r2SCAN+rVV10 run on Ba₂Mg₂P₃ (space group C2/m) finished: energy above hull = 11 meV/atom, cohesive energy = 3.83 eV/atom, density = 3.74 g/cm³
r2SCAN+rVV10 run on SrMg₂BiSb (space group P3m1) (remark: without LO-TO splitting) finished: highest zone-center phonon frequency = 242 cm⁻¹
r2SCAN + spin-orbit coupling run on CaMg2As2 (space group P-3m1), holes finished: highest power factor over relaxation time (with a coefficient of at least 100 microvolt per K, 300 K) = 4.0 ×10¹⁰ W/(m K² s), highest power factor over relaxation time (with a coefficient of at least 100 microvolt per K, 600 K) = 17 ×10¹⁰ W/(m K² s)
r2SCAN + spin-orbit coupling run on tungsten sulfoselenide (space group P6̄m2) (remark: The undoped crystal's own electrons and holes change the coefficient by 10 μV/K or more up to 10¹⁸ per cm³ at 600 K and up to 10¹⁹ at 900 K, and the second set's often at heavier doping and lower temperature too. Those values hang on the gap, and on giving electrons and holes the same relaxation time. r2SCAN usually makes a gap too narrow. HSE06 gives these bands a gap of 0.98 eV) finished: undoped conductivity over relaxation time (600 K) = 0.0075 ×10¹⁸ per Ω m s, undoped conductivity over relaxation time (900 K) = 0.13 ×10¹⁸ per Ω m s